{"compound": "polar orthorhombic (Pca21) ZrO2 with Gd on 6.25% of the cation sites and compensating vacancies on 1.56% of the O sites", "system": "Zr30Gd2O63 SQS supercell, one configuration, matched to the polar phase's (001) plane at -2% biaxial strain, own lowest-energy orientation", "method": "HSE06 on r2SCAN+rVV10 geometries", "remark": "not checked against measurements; 4f levels left out", "highest occupied state relative to that of the polar Pca2_1 film (anion alignment) [eV]": -0.07, "conduction band minimum relative to that of the polar Pca21 film (aligned at the anions) [eV]": -0.17}
{"compound": "hydroxyl-terminated monoclinic-phase HfO2(-111) carrying 2.3 singly coordinated and 2.3 bridging OH groups per nm², after 3.1 OH groups per nm² were each replaced by one Br", "system": "reaction OH(surface) + HBr(g) → Br(surface) + H2O(g), in-plane supercell area: 1.31 nm2", "method": "rev-vdW-DF2//r2SCAN+rVV10", "remark": "not checked against measurements", "mean reaction energy between zero coverage and this coverage [eV]": -0.39, "average reaction energy from 1.5 per nm² to this coverage [eV]": -0.25}